zinc-blende GaP in F-43m, Nb at the Ga position, charge +2, atom: P with 1 Nb at 2.39 Å and 3 Ga at 2.43 Å, 2.4 Å from the defect | HSE06 ΔSCF on r²SCAN geometries (remark: such values missed their lab check, which had only other elements; one k-point can split like atoms by about 0.3 eV) | P 2p XPS chemical shift relative to the defect-free host 0.69 eV
zinc-blende InP in F-43m, O at the P position next to a P-on-In antisite defect, charge +1, atom: P with 3 P at 2.25 Å, part of the defect | HSE06 ΔSCF on r²SCAN geometries (remark: such values missed their lab check, which had only other elements; one k-point can split like atoms by about 0.3 eV) | P 2p XPS chemical shift relative to the defect-free host 2.06 eV